DFT results

Q: What does PET-MAD-S 1.6 (machine-learned potential) give for InGa3BNP4 (space group Cm)?
A: The Hill shear modulus is 58.90 GPa, the Hill Young's modulus EH is 147.0 GPa, the highest Γ-point phonon frequency of the simulation cell is 830.6 1/cm, the Ga4BNP4–In4BNP4 mixing energy (Cm endmembers as reference) is 12.95 meV per atom, the Poisson's ratio (Voigt–Reuss–Hill average) is 0.248 and the polycrystalline P-wave velocity is 6.229 km/s.

Task: estimate the hybrid DFT (HSE06) result for a copper atom occupying a germanium lattice site in titanium germanide (Ti5Ge3) (space group P63/mcm) (site fraction 1/12).
Answer: substitution energy 2.3 eV

Task: estimate the DFT (r2SCAN) result for the (11-20) face of NiAs-type TiS (thickness t = 11.2 Å).
Answer: average nearest-neighbour interatomic distance 2.410 Å, separation of the film's two opposite outermost atomic planes 10.16 Å and shortest interatomic distance d_min 2.298 Å

Task: estimate the MS1 result for cesium manganese telluride (CsMnTe2) (space group P-1).
Answer: largest local magnetic moment (spin contribution) 3.899 μ_B

Task: estimate the DFT (PBEsol) result for a neutral Zn vacancy (site 3 of 4) in Cd3Zn4O7 (space group Cm) (28-atom cell) (remark: doubtful: the moment doesn't fit the electron count, so bands are partly filled on this k-mesh).
Answer: total magnetic moment per cell 1.689 μ_B and largest local magnetic moment (spin contribution) 0.298 μ_B

Task: estimate the hybrid DFT (HSE06) result for Zr2FeSi2 (space group C2/m).
Answer: calculated band gap 0.0 eV

Q: What does DFT (r2SCAN) give for the (100) face of Pd4Au4Ag intermetallic (space group I4/mmm) (thickness t = 8.4 Å)?
A: The calculated band gap is 0.0 eV.

Task: estimate the BLYP result for a (110) film of B4CO4 (about 12 Å thick (on the ordered crystal's own axes)).
Answer: IP 6.8 eV

Q: What does DFT (r2SCAN) give for a (001) surface slab of Mo2Pd3 intermetallic (approximately 10 Å thick, {100} in cubic notation)?
A: The density of states within about 0.2 eV of the Fermi energy is 0.814 states/eV per atom.

Q: What does DFT (PBEsol) give for scandium bismuth telluride (Sc2BiTe) (space group R-3m)?
A: The ΔHf is -1.0 eV/atom.

Q: What does OFR2 give for a chlorine atom occupying an oxygen lattice site (next to 2 Bi and 2 In) in indium bismuth oxide (In2BiO5) (space group C2/c) (site fraction 1/20) (remark: doubtful: the average over energy may be far from the value at the Fermi level itself, and can even change the other way)?
A: The density of states within about 0.4 eV of the Fermi energy is 0.197 states/eV per atom.

Task: estimate the MACE-MPA-0 (machine-learned potential) result for Cs2K2Na4TeSe3 (space group Pm).
Answer: Hill shear modulus 9.38 GPa, Hill Young's modulus EH 24.17 GPa, highest Γ-point phonon frequency of the simulation cell 191.3 1/cm, CsKNa2Te2–CsKNa2Se2 mixing energy (P21/m endmembers as reference) 9.941 meV per atom, Poisson's ratio (Voigt–Reuss–Hill average) 0.288 and polycrystalline P-wave velocity 3.101 km/s

Q: What does DFT (r2SCAN) give for Li2S (space group P63/mmc)?
A: The ΔHf is -1.4 eV/atom.
In the lab, Li2S (Fm-3m) shows a formation enthalpy of -441.4 kJ/mol (298.15 K).

Q: What does DFT (PBEsol) give for RaPtBr5Cl (space group Cm)?
A: The hole effective mass mh* harmonically averaged over directions is 1.362 m_0 and the RaPtCl6–RaPtBr6 mixing energy (R-3m endmembers as reference) is 2.645 meV per atom.

Q: What does r2SCAN+SOC give for TaNbW2 intermetallic (space group P4/mmm)?
A: The density of states within about 0.4 eV of the Fermi energy is 0.750 states/eV per atom.

Task: estimate the r2SCAN+SOC result for Ta5Au intermetallic (space group Cmmm).
Answer: density of states within about 0.4 eV of the Fermi energy 0.878 states/eV per atom

Q: What does GFN1-xTB (tight binding) give for TiMo3S2Se6 (space group Cm) (remark: doubtful: it relaxed to a cell whose proportions differ from the given one's by over 8%)?
A: The density of states within about 0.4 eV of the Fermi energy is 0.444 states/eV per atom.

Task: estimate the hybrid DFT (HSE06) result for the (100) surface of stannite Cu2HgSiTe4 (space group I-42m) (9.1 Å film).
Answer: IP 5.2 eV

Q: What does DFT (PBEsol) give for the (100) face of iridium silicide (Ir2Si) (space group Pnma) (thickness t = 7.9 Å)?
A: The surface energy γ is 2.7 J/m^2.

Q: What does DFT (r2SCAN) give for a neutral vacancy on the lanthanum sublattice in La2PtPd5 intermetallic (space group Pbam) (supercell of 32 atoms)?
A: The density of states within about 0.4 eV of the Fermi energy is 0.519 states/eV per atom.

Q: What does PET-OMAD-S (machine-learned potential) give for S substituting for Se in KAg3ZrSe4 (space group P-43m) (1 in 16)?
A: The substitution energy is -0.3 eV.

Task: estimate the mBEEF result for rubidium strontium chloride (RbSrCl3) (space group P4/mbm).
Answer: ΔHf -2.6 eV/atom

Task: estimate the DFT (PBEsol) result for LiSrHTa2O7 (space group Ama2).
Answer: calculated largest Eg near the Fermi energy 2.441 eV and calculated gap between the highest occupied and lowest unoccupied levels 2.441 eV

Q: What does DFT (r2SCAN) give for a copper atom occupying an iridium lattice site (site 3 of 3) in calcium iridium boride (Ca2Ir5B4) (space group Fmmm) (site fraction 1/15)?
A: The substitution energy is 1.6 eV.